Compound; Space group; Method; Energy difference E(lowest other structure found) − E(crystal) [meV per atom]
HfCu2Si2; I4/mmm; a search for other structures (r2SCAN, from learned potentials' guesses); 53
TiMoN2 (titanium molybdenum nitride); P63/mmc; a search for other structures (r2SCAN, from learned potentials' guesses); -123
B2C2Sr; I4/mcm; a search for other structures (r2SCAN, from learned potentials' guesses); 12
NaPt2Al4 intermetallic; R-3m; a search for other structures (PBEsol, from learned potentials' guesses); -58
Re2B3 (rhenium boride); P63/mmc; a search for other structures (r2SCAN, from learned potentials' guesses); 43
SrTe2O7; Imma; a search for other structures (r2SCAN, from learned potentials' guesses); 18
LiBeSnPN4; I-4; a search for other structures (r2SCAN, from learned potentials' guesses); 13